Crystal  Space group  System  Functional  Remark  Result
Ti2SiC  P63/mmc  -  HSE06  -  calculated band gap 0.0 eV
Cu2Zn5BeAl2Se4S6  C222  wavelength: 561  HSE06  -  561 nm refractive index calculated with the HSE06 hybrid functional 2.43; HSE06 birefringence at 561 nm 0.016
ScSeCl  Pmmn  Cl vacancy  the study of a defect in HSE06 (with r²SCAN+rVV10's lattice and size correction)  -  depth of the defect donor level from the conduction band edge (HSE06 hybrid functional) 0.33 eV; energy distance from the anion vacancy's deepest charge transition level to the closer band edge with the HSE06 hybrid functional 0.33 eV
HgSn4Se4  C2/m  -  r²SCAN+rVV10  with spin-orbit coupling  energy relative to competing phases 53 meV per atom